| compound | space group | functional | density of states within about 0.4 eV of the Fermi level [states/eV per atom] |
|---|---|---|---|
| SnCSi4 | Cm | PBE | 0.161 |